DFT results

| formula | symmetry | theory | remark | CBM effective mass [mₑ] |
|---|---|---|---|---|
| Ga2Al3N5 | Imm2 | PBEsol+D3 | doubtful | 0.25 |
| wolframite-type GaO4Ta | #13 | DFT (PBEsol) | - | 0.90 |
| ITeV | #11 | PBEsol+SOC | doubtful | 1.74 |
| ordered Na0.25Li0.75CN | #6 | r2SCAN meta-GGA | doubtful: the cell isn't fully relaxed | 1.55 |
| HfS5TeZr2 | #1 | r²SCAN+D3(BJ) | doubtful | 0.62 |
| Cs3TcO4 | I-42m | DFT (PBEsol) | - | 1.05 |
| Hg2O4SrZn | #10 | r²SCAN+D3(BJ) | - | 0.49 |
| InGa2TeSe2 | Cm | DFT-LDA | - | 0.08 |